Simulation summary

At the DFT-HSE06 level, TlAuI₂ (space group R3̄m, No. 166) shows a ΔH_f of -0.43 eV atom⁻¹.
At the DFT-PBE level, BaCrSb3 (space group Cmcm) shows a ΔH_f of -0.34 eV atom⁻¹.
At the DFT-r2SCAN level, NaInSn (space group P3₁12, No. 151) shows a ΔH_f of -0.21 eV atom⁻¹.
According to r2SCAN+rVV10, Zr2VI6 (space group R-3m) has a ΔH_f of -0.95 eV atom⁻¹.